DFT results

MACE-MPA-0 (machine-learned potential) gives spinel In2CdO4 (remark: without LO-TO splitting) an ω_max(Γ) of 571 1/cm.